Simulation summary

HSE06 gives a (10-10) film of Hf6ZnSn2 (about 13 Å thick (on the ordered crystal's own axes)) a work function Φ of 4.05 eV. r2SCAN predicts that tetragonal Cs2CaI4 [I4/mmm] has a formation enthalpy of -1.97 eV/atom. SevenNet-0 (machine-learned potential) predicts that trigonal Mg2Pd4In3 [P-3m1] has a stiffness matrix element C11 of 125.1 GPa, a stiffness matrix element C12 of 95.93 GPa, a stiffness matrix element C13 of 72.11 GPa, a stiffness matrix element C33 of 130.1 GPa and a stiffness matrix element C44 of 3.82 GPa. PET-OMAD-S (machine-learned potential) gives Mg4Rh5Ge [P4/mmm] a lowest zone-center optical phonon frequency (negative if imaginary) of 61.87 cm^-1. PBEsol gives a neutral Mg-on-Zn antisite in MgRh2Zn [P4/mmm] (32-atom cell) an electronic density of states near the Fermi level (within about 0.4 eV) of 0.840 states/eV per atom. PET-OMAD-S (machine-learned potential) predicts that monoclinic Cd2MgZn3S6 [Pm] has a bulk modulus of 66 GPa. HISS gives a (100)-oriented tetragonal Na2SrCoO4 surface [I-4] (8.5 Å slab) a calculated bandgap of 2.87 eV. r2SCAN gives the (100) surface of ZrIrPtZn [I-4m2] (10.2 Å film) an electronic density of states near the Fermi level (within about 0.2 eV) of 0.567 states/eV per atom. r2SCAN gives monoclinic Mn2FeNi [Cm] an atomic volume of 10.2 Å^3/atom. HSE06 predicts that a V_N⁰ center (site 1 of 2) in monoclinic Ga5N2PAs2 [Cm] (30-atom simulation cell, with respect to the elemental phases) (remark: doubtful: it includes the strain energy of another functional's geometry) has an energy of formation of 1.17 eV. sX-LDA gives a (110)-oriented tetragonal LiTlSe2 surface [I-42d] (4.2 Å slab) a calculated bandgap of 2.06 eV. MS1 gives a Sb_Bi⁰ center in triclinic IrBiSb [P-1] (36 atoms per supercell) a calculated energy separation between the highest filled and lowest empty states of 0.086 eV. In experiments on undoped ZrO2 (tetragonal, P42/nmc), the band gap is 5.8 eV. r2SCAN+D3(BJ)-ATM gives a Cd_Zr center in t-zirconium dioxide (substitution level 1/16) a calculated widest gap in the density of states around EF of 4.309 eV and a calculated energy separation between the highest filled and lowest empty states of 0.000 eV. HSEsol predicts that Y4RuIr2 [R-3m] has an electronic density of states near the Fermi level (within about 0.2 eV) of 0.404 states/eV per atom. HISS gives a v_Hf⁰ center (site 3 of 3) in trigonal Hf3VC2As2 [P3m1] (32 atoms per supercell) an electronic density of states near the Fermi level (within about 0.4 eV) of 0.340 states/eV per atom. r2SCAN gives a (10-10)-oriented hexagonal Ta2Fe3Co surface [P6_3/mmc] (8.1 Å slab) a total magnetic moment per atom of 1.46 Bohr magnetons per atom. HSEsol predicts that a (001)-oriented tetragonal gadolinium niobate surface [I4_1/a] (5.5 Å slab) has a total magnetic moment per atom of 1.17 Bohr magnetons per atom. HSE06 gives a (10-10)-oriented hexagonal CaSb surface [P6_3/mmc] (16.4 Å slab) a calculated bandgap of 0.00 eV. MS-PBEl gives monoclinic Pb2CdTeSe2 [C2] an atomic volume of 29.2 Å^3/atom. SevenNet-l3i5 (machine-learned potential) gives a (001)-oriented tetragonal Ru5Pt4 surface [I4/mmm] (7.6 Å slab) a γ_surf of 2.21 J/m². Stillinger-Weber (force field) predicts that Zn5Se3Te2 [R3m] has an atomic volume of 25.1 Å^3/atom. SevenNet-0 (machine-learned potential) predicts that Ti2NiAl3 [P63/mmc] has a formation enthalpy of -0.57 eV/atom. PET-MAD-S 1.6 (machine-learned potential) gives a neutral La vacancy (14-fold site) in La3Pd [Cmcm] (24-atom cell, Pd-rich) an energy of formation of 1.08 eV. r2SCAN gives Au substituting for Mo (6-fold site) in β′-MoO3 [P21/c] (1 in 8) a total magnetic moment per cell of 1 Bohr magnetons and a max. atomic spin moment ms of 0.807 Bohr magnetons. HSE06 predicts that a (11-20)-oriented rhombohedral ordered PbS0.2Te0.8 surface [R-3m] (6.7 Å slab) has an E_vac − E_VBM of 4.54 eV. HSEsol predicts that a (100)-oriented tetragonal RbGdTe4 surface [P4/nbm] (10.1 Å slab) has a calculated bandgap of 1.46 eV. MACE-MPA-0 (machine-learned potential) gives hexagonal ordered SrZnGe0.5Sn0.5 [P-6m2] a formation enthalpy of -0.51 eV/atom. HSE06 predicts that a neutral Cu interstitial in Cu4TlS3 [P4/mmm] (32-atom cell, from the pure elements) (remark: doubtful: it includes the strain energy of another functional's geometry) has an energy of formation of 0.17 eV. r2SCAN gives a Pt_Ir center in hexagonal Mg3Ir3ZnGa2 [P-62m] (substitution level 1/9) a substitution energy of -0.52 eV. PBEsol gives the (10-10) surface of YbAuSb [P63mc] (12.1 Å film) (remark: doubtful: the average over energy may be far from the value at the Fermi level itself, and can even change the other way) an electronic density of states near the Fermi level (within about 0.2 eV) of 3.221 states/eV per atom. optB88-vdW predicts that a (100)-oriented tetragonal BaSr8Ca4 surface [I4/m] (7.4 Å slab) has an electronic density of states near the Fermi level (within about 0.2 eV) of 1.350 states/eV per atom. r2SCAN predicts that the (11-20) surface of Cs5AuAs2 [R-3m] (6.1 Å film) has a CBM depth below vacuum of 1.08 eV.